compound & symmetry & system & theory & remark & result \\
\hline
Ca$_{2}$Au$_{2}$Bi & P4/mbm & - & r²SCAN+rVV10 & - & magnitude of the Au quadrupole coupling constant 253 MHz; highest-frequency Au NQR line 139 MHz \\
MoGe2 & Pnma & electrons & r²SCAN with spin–orbit coupling & The undoped crystal's own electrons and holes change the coefficient by 10 μV/K or more up to 10²⁰ per cm³ at 300 K, up to 10²⁰ at 600 K and up to 10²¹ at 900 K, and the second set's often at heavier doping and lower temperature too. Those values, of which some even have their sign reversed, hang on the overlap, and on giving electrons and holes the same relaxation time & thermopower S with 1e+19 carriers/cm³ at 600 K 1 uV/K; thermopower S with 1e+20 carriers/cm³ at 600 K -4 uV/K \\